Simulation summary

intermediate of the gas-phase abstraction Ti(N(CH3)2)2Cl2 + H → Ti(N(CH3)2)2Cl + HCl, doublet, with both the old and the new bonds, off the path / ωB97X-D3(BJ) / Ti-Cl bond length (bond that breaks during the reaction) 2.56 Å / MBO of the Ti–Cl bond that breaks in the reaction 0.43 / H–Cl distance (bond formed in the reaction) 1.37 Å / Mayer bond index of the H-Cl bond that the reaction creates 0.72
activated complex in the gas-phase protolytic reaction between Ti(OH)3Cl and H2O that yields Ti(OH)4 and HCl, singlet pathway / ωB97X-D3(BJ) / Ti···Cl separation in the bond undergoing cleavage 3.09 Å / bond order (Mayer) of the Ti–Cl bond undergoing cleavage 0.25 / H···O separation in the bond undergoing cleavage 1.24 Å / bond order (Mayer) of the H–O bond undergoing cleavage 0.39 / r(Ti–O) for the bond being formed 1.94 Å / Ti–O Mayer bond order (forming bond) 0.67
initial complex of TiH3Cl with AlH3 on the gas-phase ligand-exchange pathway to TiH4 + AlH2Cl, spin-zero state / ωB97X-D3(BJ) / Ti-Cl bond length (bond that breaks during the reaction) 2.19 Å / MBO of the Ti–Cl bond that breaks in the reaction 1.10 / Al-H bond length (bond that breaks during the reaction) 1.69 Å / MBO of the Al–H bond that breaks in the reaction 0.59 / Ti–H distance (bond formed in the reaction) 1.90 Å / Mayer bond index of the Ti-H bond that the reaction creates 0.38
product complex (PC) for the ligand exchange Ti(CH3)Cl3(g) + Al(C2H5)3(g) → Ti(C2H5)(CH3)Cl2(g) + Al(C2H5)2Cl(g), spin-zero state / ωB97X-D3(BJ) / Ti-Cl bond length (bond that breaks during the reaction) 2.50 Å / MBO of the Ti–Cl bond that breaks in the reaction 0.55 / Al-C bond length (bond that breaks during the reaction) 4.60 Å / MBO of the Al–C bond that breaks in the reaction 0.00 / Ti–C distance (bond formed in the reaction) 2.03 Å / Mayer bond index of the Ti-C bond that the reaction creates 1.15